Simulation summary

BEEF-vdW predicts that rock-salt GaP (Fm-3m) has a density of states within about 0.4 eV of the Fermi energy of 0.473 states/eV per atom.

r²SCAN gives substitutional silicon on the indium site (SiIn) (next to 8 In and 4 Sn) in tetragonal In3Sn4 (I4/mmm, no. 139) (1/15 substitution) (remark: doubtful: it includes the strain energy of another functional's geometry) a substitutional energy of 1.04 eV.

HSE06 predicts that Y2C3N6 (C2/m) has a theoretical largest eigenvalue gap in the neighborhood of the Fermi level of 3.596 eV and a theoretical highest occupied to lowest unoccupied eigenvalue gap of 3.596 eV.

PBEsol gives a monoclinic FePdSb4(010) slab (P21/c, no. 14) (t_film = 9.5 Å) (remark: doubtful: the cells may differ in a second way, such as a distortion that only some of them made, so their differences needn't come from the stated change) a density of states within about 0.2 eV of the Fermi energy of 0.585 states/eV per atom.

HSE06 predicts that an orthorhombic NbMo4(010) slab (Fmmm, no. 69) (t_film = 4.5 Å) has an E_vac − EF of 4.54 eV.

r²SCAN+rVV10 predicts that substitutional antimony on the germanium site (SbGe) in melilite-type Sr2MnGe2OS6 (1/8 substitution) (remark: not the ground state) has a total spin moment ms of the cell of 21 Bohr magnetons and a largest local spin magnetic moment μ_spin of 4.349 Bohr magnetons.

PET-OMat-S (machine-learned potential) predicts that monoclinic Co2Pt2Ni3 (C2/m, no. 12) has a lowest optical phonon frequency at Γ (imaginary shown as negative) of 98.27 cm-1.

rev-vdW-DF2 predicts that orthorhombic AgCuIn2Bi2 (F222, no. 22) has a density of states within about 0.4 eV of the Fermi energy of 0.376 states/eV per atom.

r²SCAN predicts that a tetragonal FePd2Zn(110) slab (P4/mmm, no. 123) (t_film = 3.9 Å) (remark: doubtful: it includes the strain energy of another functional's geometry) has an E_surf of 1.66 J m⁻².

HSE12s+SOC gives an orthorhombic LuCuO3(100) slab (Pnma, no. 62) (t_film = 6.1 Å) a CBM depth below vacuum of 5.16 eV.

r²SCAN gives a neutral Al-on-Ag antisite (next to 12 Ag) in Ag7Al (C2/m) (32-atom cell) a density of states within about 0.4 eV of the Fermi energy of 0.278 states/eV per atom.

HSE06 predicts that Zn substituting for Li in LiSrBi (P4/nmm) (1 in 8) (remark: doubtful: it includes the strain energy of another functional's geometry) has a substitutional energy of 1.50 eV.

HSE06 predicts that a tetragonal AgCu2Al2(100) slab (P4/mbm, no. 127) (t_film = 7.1 Å) (remark: doubtful: it includes the strain energy of another functional's geometry) has an E_surf of 1.02 J m⁻².

When Ir (fcc, Fm-3m) is measured, the work function is 5.27 eV. PBEsol predicts that a face-centered cubic iridium(311) slab (t_film = 6.9 Å) has an E_vac − EF of 5.34 eV.

HSE06 predicts that an orthorhombic AuAg(001) slab (Pmma, no. 51) (t_film = 10.0 Å) has a density of states within about 0.2 eV of the Fermi energy of 0.236 states/eV per atom.

HSE06 predicts that the (100) surface of SrZn2AlSi (I4mm) (4.2 Å film) has an E_vac − EF of 3.43 eV.

HSE03 predicts that a rhombohedral Mg2HgZn2Se5(11-20) slab (R3m, no. 160) (t_film = 8.3 Å) (remark: doubtful: it includes the strain energy of another functional's geometry) has an E_surf of 0.33 J m⁻².

SOGGA predicts that tetragonal Cd4SnS5 (I4/mmm, no. 139) (remark: doubtful: it includes the strain energy of another functional's geometry) has a ΔEf of -0.50 eV per atom.

HSEsol gives an orthorhombic Cd2STe(100) slab (Pmn21, no. 31) (t_film = 6.5 Å) a theoretical minimum direct band gap of 2.404 eV.

PET-OMat-S (machine-learned potential) predicts that a neutral platinum-site vacancy (VPt) in tetragonal TiFePt2 (P4/mmm, no. 123) (32-atom simulation cell, with respect to the elemental phases) has a formation enthalpy of 2.69 eV.

vdW-DF-cx gives an orthorhombic TiCu4(001) slab (Pnma, no. 62) (t_film = 19.2 Å) (remark: doubtful: it includes the strain energy of another functional's geometry) an E_surf of 2.54 J m⁻².

r²SCAN gives the (110) surface of TiTa2Te4 (C2/m) (10.4 Å film) (remark: doubtful) an E_vac − EF of 4.46 eV.

PET-MAD-S 1.6 (machine-learned potential) predicts that the (10-10) surface of HfIrIn (P-62m) (15.5 Å film) has an E_surf of 2.00 J m⁻².

PET-MAD-S 1.6 (machine-learned potential) predicts that monoclinic Ba2Sr8Mg (C2/m, no. 12) has a lowest optical phonon frequency at Γ (imaginary shown as negative) of 38.12 cm-1.